Calculated properties

GGA-PBE run on wurtzite CdTe (P63mc), (10-10) surface, 12.1 Å film finished: IP = 5.31 eV; vs measured: CdTe (F-43m): ionisation energy = 5.72 eV
HSE06@PBE run on CaI2 (Pnnm, orthorhombic), (001) face, t_film = 11.4 Å finished: IP = 6.63 eV
r²SCAN run on thortveitite-type Sc2Si2O7, (110) face, t_film = 10.1 Å finished: IP = 7.54 eV
PBE0@PBE run on antifluorite K2PtCl6 (Fm-3m), (110) surface, 3.4 Å film finished: IP = 8.33 eV
rVV10 run on MnPS3 (C2/m), sheet, 2 layers (remark: not the ground state) finished: IP = 5.41 eV
LDA run on ZnGeN2 (R3m, rhombohedral), (11-20) face, t_film = 4.8 Å finished: IP = 5.91 eV
PBE+D3 run on ordered Ge0.5Si0.5P (Cm, monoclinic), ultrathin sheet, N = 3 layers (remark: doubtful) finished: IP = 4.66 eV
GGA-PBE run on Si5C (I-4m2, tetragonal), (100) face, H-terminated 7.1 Å slab finished: IP = 4.09 eV
PBE+D3(BJ) run on ordered Zn0.25Cd0.75Se (I-42m, tetragonal), ultrathin sheet, 1 layer thick finished: IP = 6.08 eV
HSE06@PBE run on diamond (C), (110) face, H-terminated 5.0 Å slab finished: IP = 4.10 eV
r²SCAN run on HfZrC2 (R-3m), (10-10) surface, 3.8 Å film finished: IP = 3.65 eV
GGA-PBE run on CuP2 (P21/c, monoclinic), (001) face, t_film = 13.9 Å finished: IP = 5.25 eV
GGA-PBE run on MgZn5O6 (P31m), (10-10) surface, 14.8 Å film finished: IP = 6.21 eV
LDA run on ordered PbS0.5Se0.5 (P4/nmm, tetragonal), (100) face, t_film = 6.4 Å finished: IP = 4.60 eV
GGA-PBEsol run on ordered Ge0.5Si0.5O2 (P-421m, tetragonal), (001) face, t_film = 11.2 Å finished: IP = 6.43 eV
HSE run on ordered Sn0.5Ge0.5O2 (P2/c, monoclinic), (001) face, t_film = 5.1 Å finished: IP = 9.80 eV
GGA-PBE run on Al3N2As, (100) slab, ca. 10 Å thick, in the ordered crystal's own setting finished: IP = 5.16 eV
GGA-PBEsol run on Cu2GeSe3 (Cc, monoclinic), (010) face, t_film = 17.6 Å finished: IP = 4.85 eV
LAK run on ordered Rb0.5Na0.5F (P4/mmm, tetragonal), (110) face, t_film = 13.2 Å finished: IP = 5.95 eV
PBE+D3(BJ) run on 2H-SnS2, ultrathin sheet, N = 4 layers finished: IP = 6.62 eV; vs measured: SnS2 (P-3m1): ionisation energy = 6.44 eV (single crystal, 300 K, slight surface contamination, possible band bending, XPS)
GGA-PBEsol run on ordered Cd0.5Zn0.5Se (R3m, rhombohedral), (11-20) face, t_film = 4.1 Å finished: IP = 5.79 eV
r²SCAN run on PbBr2 (P63mc, hexagonal), ultrathin sheet, N = 4 layers (remark: doubtful) finished: IP = 7.12 eV
HSE06@PBE run on Sn2AsBr (Pmn21, orthorhombic), ultrathin sheet, N = 2 layers finished: IP = 5.28 eV
PBE+D3(BJ) run on AgInCl4 (C2/m, monoclinic), ultrathin sheet, N = 2 layers finished: IP = 6.60 eV